Calculated properties

[WC] LaAlTa2O8 in Cmmm: orientationally averaged effective hole mass (harmonic average) = 2.776 mₑ
[SCAN+rVV10] ordered Cd0.5Mg0.5S0.75Se0.25 in R3m: orientationally averaged effective hole mass (harmonic average) = 0.497 mₑ
[PBEsol] ordered AlAs0.8Sb0.2 in R3m: orientationally averaged effective hole mass (harmonic average) = 0.269 mₑ, Hill shear modulus = 36.68 GPa, VRH-averaged elastic modulus E = 93.11 GPa, elastic constant C11 = 122.5 GPa, elastic constant C12 = 42.20 GPa
[PBEsol] GaInScLu2N5 in Imm2: orientationally averaged effective hole mass (harmonic average) = 0.431 mₑ, highest Γ-point phonon frequency of the simulation cell = 621.7 cm-1
[optB88-vdW] AgCsC2 in P4/mmm (remark: doubtful): orientationally averaged effective hole mass (harmonic average) = 0.942 mₑ
[HISS] TlAl2Ir3Mn3Ta3 in Imm2: orientationally averaged effective hole mass (harmonic average) = 0.408 mₑ, ΔH_mix relative to TaMnIrAl (F-43m) and TaMnIrTl (F-43m) = 9.005 meV/atom
[r2SCAN] SnGe5N8 in Pm (remark: doubtful): orientationally averaged effective hole mass (harmonic average) = 5.261 mₑ
[r2SCAN] CdCa4SrTe6 in C2/m: orientationally averaged effective hole mass (harmonic average) = 0.390 mₑ